Simulation summary

* Au$_{3}$Ag$_{3}$Sb$_{2}$S$_{6}$ (space group P1), gap: HSE06, wavelength: 589, thickness: 500: r2SCAN+rVV10 theoretical Kane parameter E$_{p}$ for the transition across the lowest direct bandgap 0.29 eV
* AlSeCl (space group Pnnm), gap: G0W0, wavelength: 589, thickness: 500: r2SCAN+rVV10 theoretical Kane parameter E$_{p}$ for the transition across the lowest direct bandgap 0.00 eV
* YBiTe3 (space group P3m1), gap: HSE06, wavelength: 589, thickness: 500: DFT-r2SCAN theoretical Kane parameter E$_{p}$ for the transition across the lowest direct bandgap 1.20 eV
* BaIn2Se4 (space group P4/nbm), gap: HSE06, wavelength: 589, thickness: 500: DFT-r2SCAN theoretical Kane parameter E$_{p}$ for the transition across the lowest direct bandgap 0.00 eV
* Ba2ThSe6 (space group I41/amd), gap: HSE06, wavelength: 589, thickness: 500: r2SCAN+rVV10 theoretical Kane parameter E$_{p}$ for the transition across the lowest direct bandgap 0.00 eV
* chalcopyrite CdSiAs$_{2}$, gap: HSE06, wavelength: 589, thickness: 500: r2SCAN+rVV10 theoretical Kane parameter E$_{p}$ for the transition across the lowest direct bandgap 5.02 eV
* Sn$_{2}$Sb$_{2}$Te$_{5}$ (space group P-3m1), gap: HSE06, wavelength: 589, thickness: 500: r2SCAN+rVV10 theoretical Kane parameter E$_{p}$ for the transition across the lowest direct bandgap 0.57 eV
* YLiP$_{2}$Se$_{6}$ (space group R3), gap: HSE06, wavelength: 589, thickness: 500: r2SCAN+D4 theoretical Kane parameter E$_{p}$ for the transition across the lowest direct bandgap 0.04 eV
* ZrCuSiAs-type ZnLaAsO, gap: G0W0, wavelength: 808, thickness: 500: DFT-r2SCAN theoretical Kane parameter E$_{p}$ for the transition across the lowest direct bandgap 0.00 eV
* Tl$_{4}$CsBrF$_{4}$ (space group Cmmm), gap: HSE06, wavelength: 589, thickness: 500: r2SCAN+rVV10 theoretical Kane parameter E$_{p}$ for the transition across the lowest direct bandgap 0.81 eV
* CuYBaSe$_{3}$ (space group Cmcm), gap: HSE06, wavelength: 589, thickness: 500: r2SCAN+rVV10 theoretical Kane parameter E$_{p}$ for the transition across the lowest direct bandgap 0.00 eV
* red lead (Pb$_{3}$O$_{4}$), gap: HSE06, wavelength: 589, thickness: 500: DFT-r2SCAN theoretical Kane parameter E$_{p}$ for the transition across the lowest direct bandgap 1.77 eV
* CaSc2O4 (space group Cmcm), gap: HSE06, wavelength: 589, thickness: 500: DFT-r2SCAN theoretical Kane parameter E$_{p}$ for the transition across the lowest direct bandgap 0.00 eV
* AlKCs$_{2}$As$_{2}$ (space group Ibam), gap: HSE06, wavelength: 589, thickness: 500: r2SCAN+rVV10 theoretical Kane parameter E$_{p}$ for the transition across the lowest direct bandgap 0.00 eV
* PbF2 (space group P-62m), gap: HSE06, wavelength: 589, thickness: 500: r2SCAN+rVV10 theoretical Kane parameter E$_{p}$ for the transition across the lowest direct bandgap 0.00 eV
* FeS$_{2}$O$_{6}$F$_{2}$ (space group C2), gap: HSE06, wavelength: 589, thickness: 500: r2SCAN+U theoretical Kane parameter E$_{p}$ for the transition across the lowest direct bandgap 0.00 eV